r²SCAN predicts that filled skutterudite LaPt4Ge12 has a shear modulus G of 21 GPa and a Young's modulus of 60 GPa. r²SCAN gives orthorhombic hafnium nickel germanide HfNiGe (Pnma, #62) a shear modulus G of 94 GPa and a Young's modulus of 240 GPa. r2SCAN+rVV10 gives orthorhombic copper tin telluride Cu2SnTe3 (Imm2, #44) a shear modulus G of 23 GPa and a Young's modulus of 61 GPa. r²SCAN predicts that calcium-ferrite-type CaCr2O4 has a shear modulus G of 114 GPa and a Young's modulus of 287 GPa.